Relaxed structures from a DFT study of the reaction O-H* + O-Ge(OH)3* → (O)2Ge(OH)2* + H2O (condensation; following O-H* + GeCl4 → O-GeCl3* + HCl and then O-GeCl3* + H2O → O-GeCl2(OH)* + HCl and then O-GeCl2(OH)* + H2O → O-GeCl(OH)2* + HCl and then O-GeCl(OH)2* + H2O → O-Ge(OH)3* + HCl; the grafted Ge is bonded to one O of the surface) on amorphous SiO2 with 4.1 OH per nm²

They can include metastable forms, forms that only their symmetry keeps from distorting, and reference structures, such as a clean host or a free molecule. Many lattices were held, and may come from another functional. Learned potentials proposed many of the starting structures, and made any amorphous part.

A slab (3 Cl, 1 Ge, 11 H, 60 O and 29 Si atoms), relaxed in r2SCAN+rVV10 with the first 34 atoms held:
104
Lattice="12.0481 0 0 -0.1842 12.0409 0 0 0 25" pbc="T T F"
H 6.495 8.504 6
H 1.397 2.37 6.221
H 5.891 4.253 6.189
H 11.44 11.547 6.235
O 0.269 11.591 6.618
O 0.771 2.226 6.933
O 8.161 3.645 7.092
H 10.633 4.226 7.212
Si 6.606 3.958 7.436
Si 6.571 8.685 7.449
Si 0.771 0.764 7.654
O 7.192 10.182 7.744
H 2.94 4.14 7.884
Si 9.444 3.98 8.027
O 5.941 2.668 8.148
O 7.549 7.546 8.092
O 5.076 8.57 8.086
O 2.237 0.405 8.21
O 6.488 5.182 8.481
O 9.145 0.083 8.704
O 11.695 0.874 8.784
O 9.067 5.368 8.81
O 3.884 10.753 8.875
O 9.703 2.679 8.951
Si 7.654 6.183 8.968
Si 7.948 10.878 9.001
Si 3.326 0.06 9.347
Si 10.2 1.178 9.301
Si 4.285 9.267 9.312
O 8.806 9.659 9.647
O 2.968 8.441 9.835
O 6.863 11.426 10.101
O 5.329 9.28 10.562
O 2.308 11.819 10.685
Si 3.006 4.29 9.33
O 2.984 5.885 9.475
O 4.472 1.166 9.662
Si 5.364 2.52 9.669
O 4.38 3.752 9.988
O 1.802 3.565 10.144
O 7.329 6.407 10.543
Si 2.84 7.024 10.579
O 6.53 2.643 10.806
O 10.359 1.088 10.901
Si 9.195 9.471 11.216
O 1.397 6.814 11.294
O 10.693 9.971 11.479
O 11.737 3.266 11.571
O 4.125 7.032 11.583
Si 1.304 3.302 11.667
O 8.998 7.959 11.725
Si 7.113 11.497 11.706
O 9.062 3.187 11.76
Si 10.459 2.349 11.923
Si 4.954 8.405 11.911
O 7.975 0.873 12.004
Si 7.626 2.445 11.989
Si 7.65 7.085 11.97
Si 2.01 0.281 12.14
O 8.183 10.367 12.103
O 1.961 1.914 12.229
O 0.331 11.782 12.345
O 6.402 8.004 12.48
O 1.707 4.579 12.617
Si 1.173 6.116 12.746
O 5.87 11.363 12.738
Si 11.456 10.546 12.78
O 3.972 9.265 12.857
O 7.912 6.078 13.209
O 11.701 6.133 13.339
O 0.284 9.296 13.311
O 2.751 11.619 13.275
O 10.708 1.803 13.417
O 7.175 2.769 13.512
O 1.965 7.14 13.745
O 10.406 11.17 13.862
Si 3.365 10.279 13.965
Si 1.178 8.442 14.366
Si 5.931 11.349 14.392
Si 10.316 0.628 14.46
O 8.732 0.819 14.735
Si 8.147 6.58 14.749
Si 7.45 1.842 14.844
Si 11.211 6.565 14.848
O 9.695 7.066 14.821
H 8.029 10.699 14.76
O 2.291 9.482 14.893
O 7.132 10.371 14.906
O 4.563 10.715 14.94
O 6.212 0.806 14.963
H 7.156 8.653 15.072
O 7.149 7.702 15.295
O 0.12 7.773 15.404
Cl 1.713 3.308 15.727
O 11.204 0.701 15.801
O 7.891 5.329 15.776
O 11.293 5.274 15.827
H 7.759 3.707 15.975
O 7.596 2.754 16.142
H 11.077 1.421 16.429
H 7.39 5.625 16.545
Ge 0.364 4.458 16.87
Cl 11.207 3.173 18.06
Cl 1.397 5.826 18.098

A slab (3 Cl, 1 Ge, 11 H, 60 O and 29 Si atoms), relaxed in r2SCAN+rVV10 with the first 34 atoms held:
104
Lattice="12.0481 0 0 -0.1842 12.0409 0 0 0 25" pbc="T T F"
H 6.495 8.504 6
H 1.397 2.37 6.221
H 5.891 4.253 6.189
H 11.44 11.547 6.235
O 0.269 11.591 6.618
O 0.771 2.226 6.933
O 8.161 3.645 7.092
H 10.633 4.226 7.212
Si 6.606 3.958 7.436
Si 6.571 8.685 7.449
Si 0.771 0.764 7.654
O 7.192 10.182 7.744
H 2.94 4.14 7.884
Si 9.444 3.98 8.027
O 5.941 2.668 8.148
O 7.549 7.546 8.092
O 5.076 8.57 8.086
O 2.237 0.405 8.21
O 6.488 5.182 8.481
O 9.145 0.083 8.704
O 11.695 0.874 8.784
O 9.067 5.368 8.81
O 3.884 10.753 8.875
O 9.703 2.679 8.951
Si 7.654 6.183 8.968
Si 7.948 10.878 9.001
Si 3.326 0.06 9.347
Si 10.2 1.178 9.301
Si 4.285 9.267 9.312
O 8.806 9.659 9.647
O 2.968 8.441 9.835
O 6.863 11.426 10.101
O 5.329 9.28 10.562
O 2.308 11.819 10.685
Si 3.008 4.287 9.331
O 2.979 5.883 9.475
O 4.471 1.166 9.662
Si 5.366 2.518 9.671
O 4.383 3.751 9.989
O 1.804 3.561 10.145
O 7.318 6.418 10.536
Si 2.843 7.023 10.578
O 6.531 2.627 10.812
O 10.353 1.088 10.903
Si 9.203 9.469 11.212
O 1.402 6.814 11.3
O 10.698 9.976 11.482
O 11.732 3.268 11.569
O 4.134 7.026 11.576
Si 1.301 3.301 11.667
O 9.003 7.956 11.713
Si 7.112 11.486 11.705
O 9.051 3.174 11.782
Si 10.456 2.347 11.928
Si 4.959 8.401 11.909
O 7.964 0.86 12.04
Si 7.613 2.434 12.012
Si 7.653 7.085 11.963
Si 2.017 0.278 12.145
O 8.19 10.361 12.101
O 1.956 1.912 12.231
O 0.342 11.774 12.374
O 6.406 8.001 12.489
O 1.711 4.577 12.617
O 5.869 11.313 12.725
Si 1.189 6.118 12.755
O 3.96 9.254 12.845
Si 11.439 10.555 12.796
O 7.936 6.053 13.17
O 0.25 9.295 13.342
O 2.777 11.627 13.272
O 10.725 1.802 13.418
O 11.725 6.121 13.373
O 7.141 2.764 13.526
O 1.974 7.156 13.744
O 10.363 11.189 13.852
Si 3.379 10.278 13.958
Si 1.189 8.457 14.369
Si 5.962 11.277 14.378
Si 10.31 0.648 14.477
H 8.043 10.454 14.553
Si 8.231 6.482 14.722
O 9.71 7.183 14.745
O 8.757 0.93 14.815
Si 11.207 6.628 14.844
O 6.233 0.732 14.943
Si 7.398 1.848 14.872
O 2.292 9.503 14.887
O 7.147 10.267 14.861
O 4.587 10.668 14.938
H 7.052 8.384 15.124
O 7.121 7.442 15.353
O 0.155 7.779 15.43
O 8.322 5.133 15.634
Cl 1.571 3.377 15.705
O 11.247 0.68 15.788
O 11.165 5.361 15.881
H 9.206 4.975 15.997
H 7.525 3.705 16.058
O 7.343 2.753 16.186
H 11.127 1.374 16.444
Ge 0.252 4.499 16.899
Cl 11.039 3.209 18.024
Cl 1.291 5.821 18.158

A slab (3 Cl, 1 Ge, 11 H, 60 O and 29 Si atoms), relaxed in r2SCAN+rVV10 with the first 34 atoms held:
104
Lattice="12.0481 0 0 -0.1842 12.0409 0 0 0 25" pbc="T T F"
H 6.495 8.504 6
H 1.397 2.37 6.221
H 5.891 4.253 6.189
H 11.44 11.547 6.235
O 0.269 11.591 6.618
O 0.771 2.226 6.933
O 8.161 3.645 7.092
H 10.633 4.226 7.212
Si 6.606 3.958 7.436
Si 6.571 8.685 7.449
Si 0.771 0.764 7.654
O 7.192 10.182 7.744
H 2.94 4.14 7.884
Si 9.444 3.98 8.027
O 5.941 2.668 8.148
O 7.549 7.546 8.092
O 5.076 8.57 8.086
O 2.237 0.405 8.21
O 6.488 5.182 8.481
O 9.145 0.083 8.704
O 11.695 0.874 8.784
O 9.067 5.368 8.81
O 3.884 10.753 8.875
O 9.703 2.679 8.951
Si 7.654 6.183 8.968
Si 7.948 10.878 9.001
Si 3.326 0.06 9.347
Si 10.2 1.178 9.301
Si 4.285 9.267 9.312
O 8.806 9.659 9.647
O 2.968 8.441 9.835
O 6.863 11.426 10.101
O 5.329 9.28 10.562
O 2.308 11.819 10.685
Si 3.019 4.287 9.324
O 3.015 5.884 9.455
O 4.472 1.164 9.66
Si 5.365 2.515 9.666
O 4.387 3.749 9.992
O 1.812 3.556 10.125
O 7.33 6.415 10.542
Si 2.853 7.017 10.561
O 6.534 2.631 10.796
O 10.361 1.098 10.902
Si 9.176 9.491 11.223
O 1.401 6.783 11.25
O 10.652 10.035 11.504
O 11.754 3.273 11.554
O 4.127 7.029 11.578
O 9.06 3.203 11.715
Si 1.323 3.29 11.65
O 9.016 7.968 11.699
Si 7.092 11.507 11.713
Si 10.46 2.377 11.9
Si 4.969 8.393 11.916
O 7.977 0.875 12.021
Si 7.636 2.451 11.971
Si 7.686 7.081 11.966
Si 1.991 0.268 12.135
O 8.13 10.348 12.109
O 1.966 1.902 12.219
O 0.304 11.8 12.354
O 6.405 7.951 12.509
O 1.766 4.558 12.594
Si 1.185 6.083 12.699
O 5.837 11.406 12.739
Si 11.407 10.589 12.817
O 4.004 9.25 12.885
O 8.038 6.053 13.163
O 11.719 6.026 13.287
O 2.711 11.578 13.262
O 10.672 1.864 13.408
O 0.196 9.317 13.357
O 7.19 2.814 13.485
O 1.924 7.142 13.704
O 10.375 11.243 13.9
Si 3.329 10.252 13.968
Cl 4.57 4.826 14.419
Si 1.096 8.409 14.355
Si 5.875 11.41 14.396
Si 10.3 0.71 14.475
Si 8.384 6.497 14.7
O 8.722 0.908 14.798
Si 7.425 1.914 14.837
H 7.611 8.702 14.836
O 6.184 0.878 14.95
Si 11.441 6.205 14.905
O 8.357 8.083 14.911
O 2.243 9.436 14.873
O 7.063 10.44 14.94
O 4.501 10.775 14.94
H 7.953 10.816 14.917
O 9.865 6.03 15.129
O 0.041 7.659 15.354
O 7.36 5.657 15.678
O 11.224 0.836 15.792
O 0.084 5.011 15.761
H 7.649 3.829 15.981
Ge 5.633 5.798 15.964
Cl 5.091 7.841 16.026
O 7.521 2.877 16.115
H 0.979 5.147 16.082
H 11.272 1.688 16.233
Cl 5.233 4.887 17.82

A slab (2 Cl, 1 Ge, 12 H, 61 O and 29 Si atoms), relaxed in r2SCAN+rVV10 with the first 34 atoms held:
105
Lattice="12.0481 0 0 -0.1842 12.0409 0 0 0 25" pbc="T T F"
H 6.495 8.504 6
H 1.397 2.37 6.221
H 5.891 4.253 6.189
H 11.44 11.547 6.235
O 0.269 11.591 6.618
O 0.771 2.226 6.933
O 8.161 3.645 7.092
H 10.633 4.226 7.212
Si 6.606 3.958 7.436
Si 6.571 8.685 7.449
Si 0.771 0.764 7.654
O 7.192 10.182 7.744
H 2.94 4.14 7.884
Si 9.444 3.98 8.027
O 5.941 2.668 8.148
O 7.549 7.546 8.092
O 5.076 8.57 8.086
O 2.237 0.405 8.21
O 6.488 5.182 8.481
O 9.145 0.083 8.704
O 11.695 0.874 8.784
O 9.067 5.368 8.81
O 3.884 10.753 8.875
O 9.703 2.679 8.951
Si 7.654 6.183 8.968
Si 7.948 10.878 9.001
Si 3.326 0.06 9.347
Si 10.2 1.178 9.301
Si 4.285 9.267 9.312
O 8.806 9.659 9.647
O 2.968 8.441 9.835
O 6.863 11.426 10.101
O 5.329 9.28 10.562
O 2.308 11.819 10.685
Si 3.018 4.288 9.325
O 3.019 5.885 9.455
O 4.472 1.163 9.66
Si 5.363 2.515 9.663
O 4.387 3.748 9.991
O 1.812 3.558 10.128
O 7.331 6.41 10.539
Si 2.856 7.017 10.563
O 6.536 2.627 10.787
O 10.357 1.099 10.903
O 1.401 6.781 11.246
Si 9.18 9.494 11.222
O 10.651 10.046 11.515
O 11.753 3.27 11.553
O 4.13 7.028 11.581
O 9.054 3.204 11.714
Si 1.323 3.289 11.652
O 9.026 7.967 11.685
Si 7.092 11.505 11.714
Si 10.456 2.38 11.899
Si 4.972 8.392 11.917
O 7.971 0.876 12.029
Si 7.63 2.452 11.967
Si 7.694 7.085 11.955
Si 1.994 0.267 12.139
O 8.13 10.347 12.11
O 1.969 1.902 12.221
O 0.306 11.805 12.366
O 6.418 7.957 12.493
O 1.759 4.558 12.598
Si 1.178 6.084 12.695
O 5.84 11.397 12.744
Si 11.397 10.603 12.832
O 3.995 9.258 12.865
O 8.054 6.057 13.15
O 11.711 6.029 13.284
O 2.714 11.576 13.268
O 10.661 1.877 13.411
O 0.179 9.33 13.385
O 7.165 2.826 13.473
O 1.913 7.147 13.697
O 10.36 11.266 13.908
Si 3.33 10.24 13.966
Si 1.089 8.409 14.36
Si 5.87 11.415 14.398
Si 10.279 0.733 14.483
Cl 4.476 4.861 14.639
Si 8.398 6.524 14.68
H 7.659 8.718 14.722
O 8.702 0.946 14.814
Si 7.394 1.941 14.835
O 8.415 8.121 14.846
O 6.165 0.886 14.943
Si 11.439 6.198 14.904
O 2.246 9.426 14.875
O 4.506 10.754 14.945
O 7.055 10.455 14.973
H 7.94 10.841 14.988
O 9.861 6.028 15.137
O 5.279 7.782 15.319
O 0.041 7.649 15.36
O 7.319 5.759 15.656
O 11.197 0.86 15.805
O 0.078 4.996 15.752
Ge 5.612 6.151 15.858
H 7.505 3.882 15.953
H 0.99 5.105 16.029
H 5.403 8.459 15.999
O 7.468 2.923 16.1
H 11.232 1.71 16.251
Cl 5.163 5.883 17.905

A slab (2 Cl, 1 Ge, 12 H, 61 O and 29 Si atoms), relaxed in r2SCAN+rVV10 with the first 34 atoms held:
105
Lattice="12.0481 0 0 -0.1842 12.0409 0 0 0 25" pbc="T T F"
H 6.495 8.504 6
H 1.397 2.37 6.221
H 5.891 4.253 6.189
H 11.44 11.547 6.235
O 0.269 11.591 6.618
O 0.771 2.226 6.933
O 8.161 3.645 7.092
H 10.633 4.226 7.212
Si 6.606 3.958 7.436
Si 6.571 8.685 7.449
Si 0.771 0.764 7.654
O 7.192 10.182 7.744
H 2.94 4.14 7.884
Si 9.444 3.98 8.027
O 5.941 2.668 8.148
O 7.549 7.546 8.092
O 5.076 8.57 8.086
O 2.237 0.405 8.21
O 6.488 5.182 8.481
O 9.145 0.083 8.704
O 11.695 0.874 8.784
O 9.067 5.368 8.81
O 3.884 10.753 8.875
O 9.703 2.679 8.951
Si 7.654 6.183 8.968
Si 7.948 10.878 9.001
Si 3.326 0.06 9.347
Si 10.2 1.178 9.301
Si 4.285 9.267 9.312
O 8.806 9.659 9.647
O 2.968 8.441 9.835
O 6.863 11.426 10.101
O 5.329 9.28 10.562
O 2.308 11.819 10.685
Si 3.015 4.289 9.324
O 3.014 5.885 9.452
O 4.474 1.162 9.662
Si 5.36 2.517 9.663
O 4.385 3.75 9.991
O 1.809 3.557 10.124
O 7.334 6.414 10.542
Si 2.855 7.016 10.563
O 6.532 2.64 10.794
O 10.35 1.099 10.903
Si 9.179 9.49 11.222
O 1.405 6.782 11.253
O 11.751 3.272 11.546
O 10.656 10.033 11.5
Si 1.322 3.291 11.65
O 4.131 7.03 11.575
O 9.055 3.197 11.748
O 9.018 7.969 11.701
Si 7.088 11.501 11.713
Si 10.464 2.374 11.904
Si 4.969 8.392 11.917
O 7.962 0.875 12.029
Si 7.628 2.447 11.968
Si 7.688 7.082 11.967
Si 1.99 0.268 12.136
O 8.137 10.353 12.109
O 1.96 1.9 12.216
O 0.307 11.792 12.354
O 6.411 7.956 12.505
O 1.761 4.552 12.596
Si 1.19 6.078 12.701
O 5.837 11.396 12.74
Si 11.413 10.578 12.815
O 3.996 9.257 12.87
O 8.047 6.046 13.156
O 11.722 6.026 13.286
O 2.712 11.584 13.264
O 10.696 1.855 13.407
O 0.196 9.302 13.351
O 7.138 2.817 13.484
O 1.929 7.135 13.708
H 5.714 4.215 13.77
O 10.381 11.232 13.9
Si 3.326 10.251 13.964
O 5.073 4.89 14.058
Si 1.097 8.401 14.355
Si 5.877 11.388 14.398
Si 10.309 0.701 14.469
Si 8.387 6.466 14.705
O 8.724 0.906 14.758
Si 7.427 1.894 14.836
H 7.963 10.734 14.847
Si 11.45 6.196 14.906
O 8.342 8.051 14.929
H 7.572 8.641 14.872
O 2.238 9.437 14.867
O 7.058 10.412 14.939
O 4.5 10.761 14.941
O 6.188 0.859 14.951
O 9.874 6.015 15.131
O 0.044 7.652 15.357
Ge 5.59 5.604 15.559
O 7.359 5.6 15.651
Cl 4.893 7.596 15.667
O 11.21 0.831 15.799
O 0.096 5.001 15.757
H 7.67 3.814 16.01
O 7.54 2.856 16.107
H 0.994 5.13 16.07
H 11.285 1.694 16.215
Cl 4.862 4.559 17.245

A slab (2 Cl, 1 Ge, 12 H, 61 O and 29 Si atoms), relaxed in r2SCAN+rVV10 with the first 34 atoms held:
105
Lattice="12.0481 0 0 -0.1842 12.0409 0 0 0 25" pbc="T T F"
H 6.495 8.504 6
H 1.397 2.37 6.221
H 5.891 4.253 6.189
H 11.44 11.547 6.236
O 0.269 11.59 6.618
O 0.771 2.226 6.933
O 8.161 3.645 7.092
H 10.634 4.226 7.212
Si 6.606 3.958 7.436
Si 6.571 8.685 7.449
Si 0.771 0.764 7.654
O 7.192 10.182 7.744
H 2.94 4.14 7.884
Si 9.444 3.98 8.027
O 5.941 2.668 8.148
O 7.549 7.546 8.092
O 5.076 8.57 8.086
O 2.237 0.405 8.21
O 6.488 5.182 8.481
O 9.145 0.083 8.704
O 11.695 0.874 8.784
O 9.067 5.368 8.81
O 3.884 10.753 8.875
O 9.703 2.679 8.951
Si 7.654 6.183 8.968
Si 7.948 10.878 9
Si 3.326 0.06 9.346
Si 10.2 1.178 9.301
Si 4.285 9.267 9.312
O 8.806 9.659 9.647
O 2.968 8.441 9.835
O 6.863 11.426 10.101
O 5.329 9.28 10.562
O 2.308 11.819 10.685
Si 3.021 4.284 9.323
O 3.011 5.881 9.449
O 4.471 1.164 9.66
Si 5.365 2.514 9.666
O 4.392 3.751 9.994
O 1.818 3.546 10.123
O 7.333 6.414 10.54
Si 2.852 7.014 10.556
O 6.535 2.62 10.797
O 10.358 1.097 10.903
O 1.4 6.782 11.244
Si 9.178 9.491 11.222
O 11.757 3.271 11.544
O 10.648 10.046 11.515
Si 1.327 3.286 11.649
O 4.133 7.024 11.563
O 9.057 3.201 11.71
O 9.024 7.967 11.692
Si 7.089 11.502 11.712
Si 10.461 2.381 11.895
Si 4.974 8.383 11.913
O 7.974 0.868 12.041
Si 7.637 2.446 11.972
Si 7.695 7.078 11.964
Si 1.995 0.263 12.141
O 8.126 10.343 12.109
O 1.966 1.897 12.222
O 0.308 11.798 12.378
O 6.412 7.944 12.506
O 1.766 4.558 12.586
Si 1.186 6.083 12.695
O 5.832 11.394 12.733
Si 11.391 10.601 12.836
O 4.009 9.232 12.889
O 8.066 6.046 13.149
O 11.723 6.019 13.289
O 2.724 11.567 13.258
O 10.671 1.882 13.407
O 0.163 9.326 13.396
O 7.193 2.818 13.487
O 1.917 7.154 13.691
O 10.341 11.27 13.9
Si 3.335 10.237 13.969
Cl 4.709 4.976 14.057
Si 1.089 8.409 14.362
Si 5.88 11.386 14.388
Si 10.301 0.74 14.486
Si 8.398 6.48 14.693
Si 7.394 1.919 14.84
H 7.981 10.744 14.817
O 6.181 0.857 14.94
O 8.738 0.987 14.857
Si 11.454 6.192 14.909
O 8.361 8.068 14.902
H 7.595 8.664 14.854
O 2.241 9.434 14.873
O 7.076 10.427 14.927
O 4.511 10.751 14.943
O 9.878 6.019 15.131
O 0.052 7.643 15.368
O 7.379 5.634 15.654
O 11.26 0.848 15.779
O 0.106 4.995 15.754
Ge 5.623 5.673 15.837
H 7.667 3.811 15.991
O 7.333 2.906 16.119
H 0.969 5.161 16.139
H 11.369 1.706 16.197
Cl 4.995 7.654 16.214
H 5.669 3.827 17.123
O 5.216 4.683 17.207

A slab (2 Cl, 1 Ge, 12 H, 61 O and 29 Si atoms), relaxed in r2SCAN+rVV10 with the first 34 atoms held:
105
Lattice="12.0481 0 0 -0.1842 12.0409 0 0 0 25" pbc="T T F"
H 6.495 8.504 6
H 1.397 2.37 6.221
H 5.891 4.253 6.189
H 11.44 11.547 6.235
O 0.269 11.591 6.618
O 0.771 2.226 6.933
O 8.161 3.645 7.092
H 10.633 4.226 7.212
Si 6.606 3.958 7.436
Si 6.571 8.685 7.449
Si 0.771 0.764 7.654
O 7.192 10.182 7.744
H 2.94 4.14 7.884
Si 9.444 3.98 8.027
O 5.941 2.668 8.148
O 7.549 7.546 8.092
O 5.076 8.57 8.086
O 2.237 0.405 8.21
O 6.488 5.182 8.481
O 9.145 0.083 8.704
O 11.695 0.874 8.784
O 9.067 5.368 8.81
O 3.884 10.753 8.875
O 9.703 2.679 8.951
Si 7.654 6.183 8.968
Si 7.948 10.878 9.001
Si 3.326 0.06 9.347
Si 10.2 1.178 9.301
Si 4.285 9.267 9.312
O 8.806 9.659 9.647
O 2.968 8.441 9.835
O 6.863 11.426 10.101
O 5.329 9.28 10.562
O 2.308 11.819 10.685
Si 3.022 4.285 9.323
O 3.012 5.881 9.45
O 4.471 1.164 9.66
Si 5.365 2.514 9.666
O 4.393 3.751 9.993
O 1.819 3.546 10.123
O 7.331 6.416 10.54
Si 2.852 7.015 10.557
O 6.534 2.62 10.799
O 10.357 1.096 10.902
O 1.4 6.782 11.244
Si 9.177 9.49 11.223
O 11.756 3.27 11.542
O 10.649 10.043 11.514
Si 1.326 3.285 11.648
O 4.131 7.025 11.565
O 9.057 3.2 11.71
O 9.021 7.968 11.696
Si 7.089 11.502 11.711
Si 10.461 2.38 11.894
Si 4.972 8.385 11.913
O 7.973 0.868 12.041
Si 7.637 2.446 11.973
Si 7.691 7.078 11.965
Si 1.994 0.263 12.141
O 8.127 10.344 12.109
O 1.965 1.897 12.222
O 0.307 11.798 12.374
O 6.41 7.946 12.507
O 1.763 4.557 12.586
Si 1.183 6.082 12.694
O 5.83 11.393 12.73
Si 11.393 10.599 12.833
O 4.006 9.234 12.888
O 8.056 6.044 13.15
O 11.719 6.021 13.285
O 2.72 11.567 13.26
O 10.673 1.878 13.405
O 0.168 9.325 13.39
O 7.197 2.817 13.49
O 1.916 7.151 13.692
O 10.343 11.265 13.898
Si 3.333 10.237 13.97
Cl 4.684 4.904 14.114
Si 1.089 8.408 14.361
Si 5.879 11.383 14.386
Si 10.304 0.735 14.483
Si 8.384 6.47 14.697
Si 7.399 1.912 14.839
H 7.982 10.71 14.778
O 6.183 0.853 14.938
O 8.741 0.98 14.853
Si 11.447 6.195 14.905
O 8.335 8.056 14.919
H 7.565 8.646 14.869
O 2.241 9.432 14.874
O 7.072 10.419 14.922
O 4.51 10.751 14.943
O 9.872 6.021 15.126
O 0.047 7.645 15.363
O 7.377 5.607 15.655
O 11.266 0.844 15.775
O 0.096 4.997 15.751
Ge 5.624 5.619 15.875
H 7.682 3.799 15.994
O 7.345 2.894 16.123
H 0.966 5.158 16.125
H 11.382 1.705 16.186
Cl 4.974 7.595 16.241
H 5.725 3.784 17.167
O 5.261 4.634 17.259

A slab (1 Cl, 1 Ge, 13 H, 62 O and 29 Si atoms), relaxed in r2SCAN+rVV10 with the first 34 atoms held:
106
Lattice="12.0481 0 0 -0.1842 12.0409 0 0 0 25" pbc="T T F"
H 6.495 8.504 6
H 1.397 2.37 6.221
H 5.891 4.253 6.189
H 11.44 11.547 6.235
O 0.269 11.591 6.618
O 0.771 2.226 6.933
O 8.161 3.645 7.092
H 10.633 4.226 7.212
Si 6.606 3.958 7.436
Si 6.571 8.685 7.449
Si 0.771 0.764 7.654
O 7.192 10.182 7.744
H 2.94 4.14 7.884
Si 9.444 3.98 8.027
O 5.941 2.668 8.148
O 7.549 7.546 8.092
O 5.076 8.57 8.086
O 2.237 0.405 8.21
O 6.488 5.182 8.481
O 9.145 0.083 8.704
O 11.695 0.874 8.784
O 9.067 5.368 8.81
O 3.884 10.753 8.875
O 9.703 2.679 8.951
Si 7.654 6.183 8.968
Si 7.948 10.878 9.001
Si 3.326 0.06 9.347
Si 10.2 1.178 9.301
Si 4.285 9.267 9.312
O 8.806 9.659 9.647
O 2.968 8.441 9.835
O 6.863 11.426 10.101
O 5.329 9.28 10.562
O 2.308 11.819 10.685
Si 3.02 4.283 9.326
O 3.019 5.881 9.471
O 4.473 1.162 9.659
Si 5.367 2.514 9.669
O 4.39 3.748 9.991
O 1.812 3.55 10.123
O 7.321 6.428 10.532
Si 2.841 7.019 10.567
O 6.533 2.623 10.803
O 10.351 1.095 10.903
O 1.387 6.791 11.249
Si 9.181 9.499 11.219
O 11.749 3.267 11.545
O 10.654 10.048 11.501
Si 1.319 3.285 11.648
O 4.118 7.031 11.6
O 9.051 3.197 11.724
O 9.024 7.976 11.685
Si 7.088 11.504 11.713
Si 10.454 2.375 11.9
Si 4.976 8.405 11.919
O 7.962 0.872 12.047
Si 7.626 2.452 11.989
Si 7.701 7.081 11.954
Si 1.992 0.265 12.14
O 8.133 10.351 12.109
O 1.96 1.898 12.219
O 0.307 11.795 12.372
O 6.407 7.936 12.507
O 1.752 4.563 12.583
Si 1.155 6.079 12.693
O 5.829 11.375 12.73
Si 11.396 10.593 12.827
O 3.993 9.247 12.877
H 4.661 5.789 13.133
O 8.104 6.035 13.106
O 11.692 6.018 13.282
O 2.715 11.573 13.264
O 10.675 1.865 13.407
O 0.165 9.31 13.373
O 7.193 2.808 13.511
O 5.118 5.097 13.634
O 1.901 7.133 13.698
O 10.349 11.25 13.897
Si 3.32 10.24 13.973
Si 1.073 8.398 14.361
Si 5.878 11.361 14.387
Si 10.309 0.72 14.486
Si 8.367 6.417 14.675
H 7.973 10.644 14.752
O 6.19 0.828 14.94
O 8.747 0.959 14.854
Si 7.405 1.889 14.851
Si 11.423 6.18 14.907
O 8.309 8 14.931
H 7.527 8.574 14.907
O 2.224 9.426 14.866
O 7.059 10.382 14.917
O 4.501 10.741 14.943
O 9.85 5.978 15.141
Ge 5.515 5.514 15.282
O 0.018 7.638 15.353
O 7.283 5.535 15.523
O 0.092 4.989 15.743
O 11.274 0.826 15.773
Cl 4.78 7.445 15.781
H 7.618 3.786 16.015
O 7.349 2.857 16.143
H 0.974 5.141 16.091
H 11.38 1.681 16.198
O 4.871 4.364 16.415
H 5.501 3.636 16.552

A slab (1 Cl, 1 Ge, 13 H, 62 O and 29 Si atoms), relaxed in r2SCAN+rVV10 with the first 34 atoms held:
106
Lattice="12.0481 0 0 -0.1842 12.0409 0 0 0 25" pbc="T T F"
H 6.495 8.504 6
H 1.397 2.37 6.221
H 5.891 4.253 6.189
H 11.44 11.547 6.235
O 0.269 11.591 6.618
O 0.771 2.226 6.933
O 8.161 3.645 7.092
H 10.633 4.226 7.212
Si 6.606 3.958 7.436
Si 6.571 8.685 7.449
Si 0.771 0.764 7.654
O 7.192 10.182 7.744
H 2.94 4.14 7.884
Si 9.444 3.98 8.027
O 5.941 2.668 8.148
O 7.549 7.546 8.092
O 5.076 8.57 8.086
O 2.237 0.405 8.21
O 6.488 5.182 8.481
O 9.145 0.083 8.704
O 11.695 0.874 8.784
O 9.067 5.368 8.81
O 3.884 10.753 8.875
O 9.703 2.679 8.951
Si 7.654 6.183 8.968
Si 7.948 10.878 9.001
Si 3.326 0.06 9.347
Si 10.2 1.178 9.301
Si 4.285 9.267 9.312
O 8.806 9.659 9.647
O 2.968 8.441 9.835
O 6.863 11.426 10.101
O 5.329 9.28 10.562
O 2.308 11.819 10.685
Si 3.016 4.289 9.33
O 2.992 5.883 9.481
O 4.471 1.165 9.662
Si 5.362 2.517 9.663
O 4.392 3.755 9.988
O 1.82 3.545 10.135
O 7.327 6.415 10.534
Si 2.854 7.025 10.583
O 6.537 2.629 10.792
O 10.356 1.093 10.902
Si 9.184 9.488 11.219
O 1.412 6.809 11.302
O 10.661 10.029 11.504
O 11.757 3.266 11.55
O 4.134 7.037 11.591
O 9.064 3.191 11.738
Si 1.327 3.283 11.66
O 9.034 7.961 11.681
Si 7.091 11.496 11.714
Si 10.47 2.366 11.905
Si 4.983 8.398 11.923
O 7.974 0.867 12.03
Si 7.64 2.438 11.959
Si 7.698 7.085 11.951
Si 1.993 0.261 12.14
O 8.14 10.347 12.108
O 1.966 1.894 12.228
O 0.306 11.792 12.356
O 6.433 7.973 12.485
O 1.749 4.552 12.608
Si 1.18 6.074 12.732
O 5.84 11.396 12.742
Si 11.413 10.58 12.819
O 4.005 9.246 12.89
O 8.05 6.039 13.127
O 11.709 6.038 13.312
O 2.706 11.564 13.267
O 10.698 1.85 13.409
O 0.208 9.307 13.358
O 7.156 2.806 13.476
H 5.749 3.976 13.692
O 1.931 7.112 13.768
O 5.074 4.656 13.863
O 10.378 11.233 13.902
Si 3.334 10.245 13.981
Si 1.083 8.405 14.38
Si 5.878 11.398 14.402
Si 10.312 0.702 14.478
H 3.961 7.171 14.578
Si 8.326 6.49 14.681
O 8.735 0.926 14.789
Si 7.431 1.907 14.845
H 7.539 8.665 14.847
H 7.969 10.732 14.837
O 6.194 0.871 14.948
Si 11.392 6.216 14.926
O 8.315 8.081 14.865
O 2.251 9.416 14.883
O 7.06 10.427 14.945
O 4.501 10.776 14.948
O 4.83 7.22 15.011
O 9.811 6.035 15.135
Ge 5.455 5.608 15.271
O 0.005 7.671 15.365
O 7.207 5.689 15.573
O 11.227 0.816 15.8
O 0.035 5.029 15.789
H 7.557 3.859 15.997
O 7.525 2.895 16.099
H 0.895 5.192 16.183
H 11.259 1.656 16.267
Cl 4.621 4.765 17.032
